Calculated properties

LDA run on Ru₄Ni (Immm), (001) facet, t_film = 13.1 Å finished: work function = 4.83 eV